| compound | space group | case | functional | work function [eV] |
|---|---|---|---|---|
| BaAg2In5 | Immm, No. 71 | (011) slab, Ba termination above In | r2SCAN | 2.2 |